Formula & System & Theory & Remark & Charge state stable throughout the band gap of amorphous In3GaZn2O8 [e] \\
\hline
H interstitial near the amorphous Al2O3/amorphous In3GaZn2O8 interface & on the a-Al2O3 side, 2.3 Å from interface 1, bonds: 1 O at charge +1, 1 Ga and 1 In at charge -1 & r2SCAN & one site in one model; shallow levels aren't counted & 1 \\